transition-state theory on r2SCAN+rVV10 run on fluorinated silicate glass (SiOF) containing 7 at.% F (Si36F8O68 cell), reaction Si-F + H2 → Si-H + HF of one molecule with one Si-F bond, one bond (r = 1.59 Å) selected for low ETS, attacked Si with r(Si–F) = 1.59 Å and r(Si–O) = 1.61/1.61/1.61 Å, leaving F CN = 1 (Si) (remark: not checked against measurements; the glass is a bond-switching model; no tunnelling or back reaction) finished: log10 of the prefactor in s⁻¹ (including the zero-point term, 25 °C) = 10.2, log10 of the rate constant in s⁻¹ (once the molecule is beside the bond, 400 °C) = -9.1, log10 of the rate per bond in s⁻¹ (in equilibrium with the gas at 1 bar, 400 °C) = -12.3, log10 of the prefactor in s⁻¹ (including the zero-point term, 400 °C) = 10.3, log10 of the rate constant in s⁻¹ (once the molecule is beside the bond, 900 °C) = -1.0, log10 of the rate per bond in s⁻¹ (in equilibrium with the gas at 1 bar, 900 °C) = -4.2
rev-vdW-DF2 run on reaction Cu(hfac)(vtms)* → Cu(hfac)* + vtms* on Al-terminated θ-CuAl2(001) precovered with 5.5 CH3 per nm², 1.83 nm² cell, hfac: hexafluoroacetylacetonate, vtms: vinyltrimethylsilane, SiC5H12 (remark: this method missed its lab check on clean surfaces' barriers; the surface itself rearranges; the layer rearranges into a higher form than its reference, and a lower one may exist; it may split as it lands; the saddle has no imaginary mode on a rigid slab; further bonds break past the saddle) finished: activation barrier from the adsorbed reactant = 1.16 eV
RPBE on rescaled rev-vdW-DF2 geometries run on Br substituting for one Ta atom at a depth of 4.6 Å in Ta(110) (remark: the same calculation in rev-vdW-DF2 missed its lab check on pure metals) finished: substitution energy (Br taken from gaseous HBr minus ½ H2, Ta returned to solid Ta) = 2.87 eV
r2SCAN with semicore states run on amorphous mixed oxide of indium, gallium and zinc in the atomic proportions 4:2:3, Zn atom (bonded to 5 O at 1.96 to 2.47 Å), non-defective cell, melt-quench realization 6 (remark: such values missed their lab check; a learned potential made the glass) finished: quadrupole coupling C_Q of ⁶⁷Zn = 13.0 MHz
optB88-vdW//rev-vdW-DF2 run on HCO on Al-terminated γ-TiAl(110) (remark: the same calculation in rev-vdW-DF2 missed its lab check; some starts fell apart, so it may be short-lived) finished: formation energy (against CH4(g), H2O(g) and H2(g)) = 0.60 eV
B2GP-PLYP-D3(BJ)//ωB97X-D3(BJ) run on gas-phase ion-pair formation e⁻ + MoCp2Cl2 → MoCpCl2⁺ + Cp⁻ + e⁻ (remark: not checked against measurements) finished: thermochemical threshold energy at 0 K = 8.40 eV
scalar-relativistic r2SCAN run on Na + Tl system (two neutral atoms in free space), different orbitals for different spins, lowest state found finished: expectation value of S² (0.25 Å apart) = 2.07, expectation value of S² (0.3 Å apart) = 0.00, expectation value of S² (0.35 Å apart) = 2.01, expectation value of S² (0.4 Å apart) = 2.01, expectation value of S² (0.45 Å apart) = 2.01, expectation value of S² (0.5 Å apart) = 2.01
transition-state theory on rev-vdW-DF2//r2SCAN+rVV10 run on bare Cu(111), reaction RuO4 → RuO3* + O* at a full inhibitor layer of trichloro(propyl)silane (bound by Si(nPr)Cl3 → SiC3H7Cl2* + Cl*; 2.0 per nm²), less one molecule per cell,, 1.48 nm² cell, gas at 10 Pa (remark: not checked against measurements; its electronic state is in doubt; the inhibitors move aside, over an unknown barrier; the product can fall back, so it assumes a further step that takes 1 s; with estimated vibrations) finished: log10 of the net rate per site in s⁻¹, ignoring competing reactions (150 °C) = -6.0, log10 of the net rate per site in s⁻¹, ignoring competing reactions (250 °C) = -4.7, log10 of the net rate per site in s⁻¹, ignoring competing reactions (350 °C) = -3.8
r2SCAN-D4//ωB97X-D3(BJ) run on gas-phase dissociative ionization e⁻ + GeH3(SMe) → GeH2(SMe) + H⁺ + 2 e⁻ (remark: not checked against measurements) finished: thermochemical threshold energy at 0 K = 16.87 eV
DD-r2SCAN run on monoclinic HfO2 in P21/c, F on O's site next to interstitial H, on the O site with 3 Hf neighbours at a mean 2.08 Å, net spin 0 μB at charge 0 and 1 μB at charge -1 (remark: one charge is never the lowest (negative U); from an extrapolated curve; such values missed their lab check) finished: relaxation energy (charge -1, from the geometry of charge 0) = 0.89 eV, Huang Rhys factor (charge -1, from the geometry of charge 0) = 24
ωB97M(2)//PBE0-D3(BJ) run on gas-phase reaction Te(nPr)2 → Te(nPr) + nPr finished: bond dissociation enthalpy at 298 K = 225.4 kJ/mol
PBE0-D3(BJ)//ωB97X-D3(BJ) run on gas-phase ion-pair formation e⁻ + OsMe3 → OsMe2⁺ + CH3⁻ + e⁻ (remark: not checked against measurements) finished: thermochemical threshold energy at 0 K = 10.15 eV